Simulation summary

transition-state theory on HSE06//r2SCAN+rVV10 with r2SCAN+rVV10's prefactor run on single Ag atom adsorbed on clean GaN(10-10) (remark: the same calculation in r2SCAN+rVV10 missed its lab check on barriers; the prefactor is assumed, and may be tenfold off) finished: jump rate per path in the next-easiest direction after the easiest at 25 °C = 690 s⁻¹, jump rate per path in the next-easiest direction after the easiest at 100 °C = 57000 s⁻¹, jump rate per path in the next-easiest direction after the easiest at 250 °C = 8.7e+06 s⁻¹, jump rate per path in the next-easiest direction after the easiest at 400 °C = 1.4e+08 s⁻¹
transition-state theory on RPBE with r2SCAN+rVV10's prefactor run on Mo adatom on W(100) (remark: the same calculation in r2SCAN+rVV10 missed its lab check on barriers) finished: jump rate per path in the next-easiest direction after the easiest at 25 °C = 5.6e-25 s⁻¹, jump rate per path in the next-easiest direction after the easiest at 100 °C = 1.5e-17 s⁻¹, jump rate per path in the next-easiest direction after the easiest at 250 °C = 4.3e-09 s⁻¹, jump rate per path in the next-easiest direction after the easiest at 400 °C = 0.00021 s⁻¹
transition-state theory on r2SCAN+rVV10 run on a single Ir adatom on Cu(110) under 3% of biaxial tension (remark: not checked against measurements; the adatom is metastable, as it's lower once it enters or rearranges the surface) finished: jump rate per path in the next-easiest direction after the easiest at 25 °C = 4.4e-24 s⁻¹, jump rate per path in the next-easiest direction after the easiest at 100 °C = 6.3e-17 s⁻¹, jump rate per path in the next-easiest direction after the easiest at 250 °C = 9.1e-09 s⁻¹, jump rate per path in the next-easiest direction after the easiest at 400 °C = 0.00030 s⁻¹
transition-state theory on rev-vdW-DF2 with r2SCAN+rVV10's prefactor run on a single Ag adatom on bare AlN(10-10) (remark: the same calculation in r2SCAN+rVV10 missed its lab check on barriers) finished: jump rate per path in the next-easiest direction after the easiest at 25 °C = 18000 s⁻¹, jump rate per path in the next-easiest direction after the easiest at 100 °C = 830000 s⁻¹, jump rate per path in the next-easiest direction after the easiest at 250 °C = 6.7e+07 s⁻¹, jump rate per path in the next-easiest direction after the easiest at 400 °C = 7.6e+08 s⁻¹